Calculated properties

second intermediate in the aqueous cleavage of the Si-O bond of Si(OSiH3)2F-OSiH3 (a cluster model of SiO2) by water (helped by H2SO4), 3 further explicit waters, etchant at 1 mol/L, its parts already together, associative path; at this point: adduct by B3LYP-D4/C-PCM => silicon–oxygen separation along the bond to the leaving group 1.946 angstrom
aluminum atom replacing indium in a free-standing InSe monolayer by rev-vdW-DF2 => equilibrium charge state at midgap 0.00 e
hexagonal aluminium nitride (No. 186), (10-10) cleavage, WZ, layer spacing at cut 1.79 Å, both faces Al–N terminated by r2SCAN+rVV10 on r2SCAN geometries (remark: not checked against measurements) => work of cleavage into two relaxed (1×1) surfaces 5.25 J/m², rigid decohesion energy (sum over both surfaces, no relaxation) 6.37 J/m², ideal cleavage strength (rigid separation, estimated at the opening where the r2SCAN stress peaks) 45.4 GPa
anatase-type TiO2 with Ti-site co-doping by 1 B and 1 Ta per 8 formula units, most favorable arrangement found, P1 symmetry, no external stress by DD-PBE0 on r2SCAN+rVV10 geometries (remark: not checked against measurements) => calculated band-gap energy 3.82 eV
gas-phase reaction MoF5(NHMe) → MoF5 + NHMe by r2SCAN-D4//PBE0-D3(BJ) (remark: not checked against measurements) => BDE at 298 K 236.1 kJ/mol
free pair of neutral copper atoms, state: lowest found, energy reference: free atoms by scalar-relativistic CCSD(T) (remark: not checked against measurements; less sure, as one determinant describes the pair poorly) => energy relative to the separated atoms at R = 1.2 Å 33.05 eV, energy relative to the separated atoms at R = 1.3 Å 19.74 eV
amorphous In-Ga mixed oxide with a molar In-to-Ga ratio of 1:5, Ga atom (bonded to 4 O; 2.83 Å from the defect) at an O vacancy holding two H (charge 0; as two H on metals; the missing O was bonded to 1 In and 3 Ga; nearest metals Ga at 2.1 Å, Ga at 2.1 Å, In at 2.3 Å, Ga at 2.8 Å and In at 3.5 Å) by HSE06 on r2SCAN geometries (remark: such values missed their lab check; a learned potential made the glass) => quadrupole interaction constant C_Q of the ⁷¹Ga nucleus 15.8 MHz
(0001) face of low quartz (α-SiO2), terminated by geminal silanols at 9.7 per nm², C atom (bonded to 2 H, C and Al; one of 3 alike) of intact adsorbed AlEt3, coverage = 0.70/nm2 by HSE06 ΔSCF on r2SCAN+rVV10 geometries (remark: its lab check passed, but had no case like this) => C 1s binding energy (referenced to the vacuum level of the adsorbate-free surface, calibrated to one measured line) 288.41 eV